First-principles data

[RPBE on rescaled rev-vdW-DF2 geometries] C49-TiSi2(021), Si-terminated, with one Si at 5.4 Å depth replaced by Zn, axes a < c < b (remark: the same calculation in rev-vdW-DF2 missed its lab check on pure metals; the real surface would probably be partly covered by its own adatoms): Zn_Si defect formation energy with chemical potentials from solid Zn and solid Si = 0.60 eV